First-principles data

HSE06 run on SbSe₂, sheet finished: calculated gap between filled and empty levels = 0.000 eV